Simulation summary

We ran SCAN+rVV10 on tetragonal TiCoAg intermetallic (I4mm) and found that its heat of formation is -0.05 eV per atom. We ran DFT (r2SCAN) on CsScO2 (P4/nmm) and found that its heat of formation is -2.93 eV per atom. When monoclinic Ga2MgSe2Te2 (C2) is calculated with r²SCAN+D3(BJ), the heat of formation is -0.74 eV per atom. When rhombohedral ordered In0.25Ga0.75As0.25Sb0.75 (R3m) is calculated with optB88-vdW (remark: doubtful: it includes the strain energy of another functional's geometry), the heat of formation is -0.13 eV per atom. When rhombohedral SrAg2Cu intermetallic (R3m) is calculated with hybrid DFT (HSE06), the heat of formation is -0.11 eV per atom. When orthorhombic ordered Hf0.5Zr0.5Al (Amm2) is calculated with hybrid DFT (HSE06) (remark: doubtful: it includes the strain energy of another functional's geometry), the heat of formation is -0.51 eV per atom. We ran DFT (LDA) on hexagonal ordered Cd2PtIn0.5Al0.5 (P-6m2) and found that its heat of formation is -0.36 eV per atom. We ran SCAN on Ca3ZnO (Pm-3m) and found that its heat of formation is -1.36 eV per atom. We ran DFT-PBEsol on trigonal lead germanide (PbGe7) (P3m1) and found that its heat of formation is 0.12 eV per atom. When cubic ordered Cd0.75Hg0.25S (P-43m) is calculated with DFT-PBEsol, the heat of formation is -0.53 eV per atom. When trigonal lead indium iron fluoride (PbInFeF6) (P3m1) is calculated with r²SCAN+rVV10, the heat of formation is -2.42 eV per atom. When ScTiRu (P-62m) is calculated with DFT-PBEsol, the heat of formation is -0.37 eV per atom. When orthorhombic Ru4Al3Sn intermetallic (Pmmm) is calculated with DFT (r2SCAN), the heat of formation is -0.54 eV per atom. We ran hybrid DFT (HSE06) on BeCu2SnSe2S2 (C2) and found that its heat of formation is -0.58 eV per atom. We ran r²SCAN+SOC on Ba2Au2In (Immm) and found that its heat of formation is -0.72 eV per atom. We ran hybrid DFT (HSE06) on rhombohedral ordered In0.5Al0.5P0.25Sb0.75 (R3m) and found that its heat of formation is -0.28 eV per atom.